## fluorinated α-Al2O3(0001), with 15.3 F per nm², ligand transfer F* + TiCl4 → Cl* + TiFCl3, which hands Cl to a top Al atom (originally bonded to 3 O and 3 F; already with 1 Cl in place of as many F), 1.37 nm² cell
RPBE//r2SCAN+rVV10 results
remark: not checked against measurements; a surface atom is also pulled from its site
E(adsorbed products) − E(separated reactants): 1.58 eV

## Ru_Al at the (211) twin boundary in θ-CuAl2, 1.36 at/nm² of solute
r²SCAN results
remark: may include another fault beside the boundary
closest Ru-Al approach: 2.49 Å
closest Ru-Cu approach: 2.74 Å
Ru solute Bader net charge: -2.53 e
increase in normal expansion over the pure, solute-free grain boundary: -0.02 Å

## gas-phase abstraction Cu(P(CH3)3)(acac) + Cl → Cu(CH3C(O)CHC(CH2)O)(P(CH3)3) + HCl, acac: acetylacetonate
transition-state theory with Eckart tunneling on PW6B95-D3(BJ)//ωB97X-D3(BJ) results
remark: not checked against measurements; overstated, as the saddle lies below the reactants; the pair may be trapped as a complex
base-10 logarithm of the limiting high-pressure rate constant k∞ in cm³ molecule⁻¹ s⁻¹ at 100 °C: -9.4
base-10 logarithm of the limiting high-pressure rate constant k∞ in cm³ molecule⁻¹ s⁻¹ at 200 °C: -9.4
base-10 logarithm of the limiting high-pressure rate constant k∞ in cm³ molecule⁻¹ s⁻¹ at 300 °C: -9.4
base-10 logarithm of the limiting high-pressure rate constant k∞ in cm³ molecule⁻¹ s⁻¹ at 400 °C: -9.6

## (0001)-oriented AlN with three-quarters of a monolayer of fluorine atoms, referenced to the topmost aluminum layer, C atom (bonded to 3 H and Si; one of 2 alike) of intact adsorbed SiMe3(NMe2), adsorbed at an areal density of 1.00/nm²
r2SCAN ΔSCF on r2SCAN+rVV10 geometries results
remark: its lab check passed, but had no case like this; the slab has an unscreened polarization field; the slab's own field lowers the top's lines by roughly 0.55 eV against the substrate's; a bond of the surface opens
C 1s binding energy (referenced to the vacuum level of the adsorbate-free surface, calibrated to one measured line): 289.67 eV

## amorphous ternary oxide containing indium and gallium in a mole ratio of 1 to 5, Ga atom (bonded to 4 O; 3.30 Å from the defect) at interstitial H (charge -1; as H on metal; nearest metals Ga at 1.6 Å, Ga at 2.3 Å, Ga at 2.4 Å, Ga at 2.9 Å and In at 3.2 Å)
r²SCAN results
remark: such values missed their lab check; a learned potential made the glass; usually not the lowest form at this charge
C_Q(⁷¹Ga): 15.4 MHz
electric field gradient asymmetry parameter: 0.76

## Si_2O≡Si dangling bond near the Si(001)/HfO2 interface, 0.6 Å into the Si from interface 2, the lower (001) face of Si against HfO2, total charge 0, reaction: Si• + H2O → Si-OH + H
HSE06 results
remark: one path at one site in one model; the released atom ends up bonded, not free; an end point may not be fully relaxed; the path dips below its start; not checked against measurements
energy of the initial state with respect to the neutral dangling bond plus free H2O: -0.17 eV

## N2H4 adsorbed on bare Ni(111), coverage 1.20 per nm², intact
r2SCAN+rVV10 results
remark: this method missed its lab check
Ead (negative values indicate attraction to the surface): -1.46 eV

## amorphous ternary oxide containing indium and zinc in a mole ratio of 1 to 2, O atom (bonded to 3 In and 1 Zn; 3.23 Å from the defect) at interstitial H (charge +1; as a hydroxyl; nearest metals Zn at 2.4 Å, Zn at 2.5 Å, Zn at 2.6 Å, Zn at 2.7 Å and In at 2.7 Å)
LAK on r2SCAN geometries results
remark: such values missed their lab check; a learned potential made the glass; the sign means little, as η is near 1
¹⁷O quadrupole coupling C_Q (eQV_zz/h): -1.32 MHz

## amorphous-phase In2O3, In atom (bonded to 5 O; to 6 O without the defect; 2.99 Å from the defect) at interstitial H (charge -1; as a hydroxyl; nearest metals In at 2.5 Å, In at 2.6 Å, In at 2.6 Å, In at 2.7 Å and In at 3.0 Å)
r²SCAN results
remark: such values missed their lab check, which had only other elements; a learned potential made the glass; it may ionize in a larger cell; metals trap two of the electrons, and in HSE06 such forms are almost never as stable as charge +1; includes a lasting rearrangement of the glass; the sign means little, as η is near 1
C_Q (e²qQ/h) of ¹¹⁵In: 195 MHz
electric field gradient asymmetry parameter: 0.94

## thermal atomic layer deposition of TiSi2 on the Si-terminated C49-TiSi2(021) surface, indexed with a < c < b, from TiBr4, followed by SiCl4 and then H2, doses: 10 Pa for 2 s then 100 Pa for 10 s then 100 Pa for 10 s, with 5 s purges
a mean-field microkinetic model on r2SCAN+rVV10//rev-vdW-DF2 (worse than guessing on published processes) results
remark: this model missed its lab check; no growth of TiSi2; that may be false, as this functional puts deposition too far uphill
net growth per cycle of silicon at a deposition temperature of 100 °C: 0.00 atoms/nm²
net growth per cycle of titanium at a deposition temperature of 100 °C: 0.00 atoms/nm²
net growth per cycle of silicon at a deposition temperature of 200 °C: 0.00 atoms/nm²
net growth per cycle of titanium at a deposition temperature of 200 °C: 0.00 atoms/nm²
net growth per cycle of silicon at a deposition temperature of 400 °C: -0.19 atoms/nm²
net growth per cycle of titanium at a deposition temperature of 400 °C: -0.096 atoms/nm²

## p(2×2)-reconstructed Si(100) (initially bare, buckled dimers) after an uptake of 13.5 F atoms nm⁻², one impact of a neutral 25 eV H atom, perpendicular incidence, aimed 0.1 Å off the highest Si atom, path 1.30 Å from F (0.8 Å above the top) and 1.50 Å from F (0.6 Å above the top), substrate at 0 K, depths from the host's highest atom, positive downward, negative above
r2SCAN molecular dynamics results
remark: the pseudopotentials make the closest collision's repulsion too low; one trajectory, not a mean
kinetic energy of the substrate at t = 5.7 fs: 2.86 eV
kinetic energy of the substrate at t = 6.7 fs: 2.89 eV
kinetic energy of the substrate at t = 7.7 fs: 2.74 eV
kinetic energy of the substrate at t = 8.6 fs: 2.54 eV
kinetic energy of the substrate at t = 51.3 fs: 0.91 eV

## IrAl [Pm-3m], vanadium on an iridium site at an antiphase domain boundary lying on (110), 1/2[1-11] shift, after a sideways translation away from the ideal geometry
r²SCAN results
μ(V) at the nearest site to the fault plane: 2.24 μB
m_V away from the fault (bulk-like site): 2.23 μB

## rhombohedral LaAlO3, arsenic in an interstitial position
DD-RSH-CAM results
shortest As–O bond length, q = +3: 1.82 Å
shortest As–O bond length, q = +1: 2.03 Å
shortest As–O bond length, q = -1: 1.78 Å

## dissociation of adsorbed SiCl4 into SiCl3* and Cl* on Si-terminated NiSi2(111) bearing 3.5 CH3 per nm², 1.15 nm² surface supercell
r2SCAN+rVV10//rev-vdW-DF2 results
remark: the same calculation in rev-vdW-DF2 missed its lab check on clean surfaces' barriers; the saddle is mainly another motion than the bond's breaking
transition-state energy relative to the adsorbed reactant: 1.11 eV
reverse barrier referenced to the products adsorbed separately: 1.97 eV
transition-state energy relative to the gas-phase reactant: 0.67 eV
transition-state energy relative to that on the clean surface, both referenced to the gas phase: 0.30 eV

## Sn on Ga's site near the interface of amorphous HfO2 on amorphous InGaZnO4, 1.1 Å into the amorphous InGaZnO4 from interface 1
r²SCAN results
remark: one site in one model; shallow levels aren't counted; a lower state of another sort isn't counted
Fermi-level-independent charge state in the band gap of amorphous InGaZnO4: 1 e

## amorphous ternary oxide containing indium and zinc in a mole ratio of 1 to 3, Zn atom (bonded to 4 O; 2.48 Å from the defect) at interstitial H (charge +1; as a hydroxyl; nearest metals Zn at 2.4 Å, In at 2.5 Å, Zn at 2.5 Å, In at 2.6 Å and Zn at 3.0 Å)
r²SCAN results
remark: not checked against measurements; a learned potential made the glass; without the cell's charged background, about 0.2 eV higher per unit of positive charge; with the core hole its sign may differ
initial-state Zn 1s core-level shift (CLS) from the mean Zn binding energy in the defect-free film: 0.28 eV
change in the atom's initial-state Zn 1s binding energy on introducing the defect: -0.04 eV